1. cassiterite (SnO2), Zn_Sn, charge 0, spin 1, about C2v symmetry, nucleus: Sn with 6 O at 2.01 to 2.08 Å, 4.71 Å from the atom with the most spin, mean of 2 alike: DD-PBE0 on HSE06 geometries (remark: a lower, rearranged state exists; the isotropic part lacks core polarization) a_iso(¹¹⁹Sn) 7.12 MHz, anisotropic ¹¹⁹Sn hyperfine coupling constant b (A∥ = a + 2b) 0.14 MHz
2. Si, Sn_Si–Cu_i complex, charge 0, spin 1/2, about C2v symmetry, nucleus: Sn with 4 Si at 2.53 to 2.59 Å and 1 Cu at 2.77 Å, part of the defect, 2.77 Å from the atom with the most spin: PBEsol on HSE06 geometries (remark: probably depends on the cell's size; the isotropic part lacks core polarization) a_iso(¹¹⁹Sn) -240 MHz, anisotropic ¹¹⁹Sn hyperfine coupling constant b (A∥ = a + 2b) 0.08 MHz
3. β-Ga2O3 in C2/m, Sn_Ga–V_Ga complex, charge 0, spin 1, on the Ga site with 4 O at a mean 1.84 Å and the Ga site with 4 O at a mean 1.84 Å, about C2h symmetry, nucleus: Sn with 6 O at 2.03 to 2.06 Å, part of the defect, 3.68 Å from the atom with the most spin: DD-PBE0 on HSE06 geometries (remark: the isotropic part lacks core polarization) a_iso(¹¹⁹Sn) 3.12 MHz, anisotropic ¹¹⁹Sn hyperfine coupling constant b (A∥ = a + 2b) -0.59 MHz
4. monoclinic HfO2 in P21/c, Sn on Hf's site next to Y on Hf's site, charge 0, spin 1/2, about C1 symmetry, nucleus: Sn with 6 O at 2.00 to 2.13 Å, part of the defect, 2.71 Å from the atom with the most spin: PBEsol on HSE06 geometries (remark: the isotropic part lacks core polarization) a_iso(¹¹⁹Sn) 79.2 MHz, anisotropic ¹¹⁹Sn hyperfine coupling constant b (A∥ = a + 2b) 3.03 MHz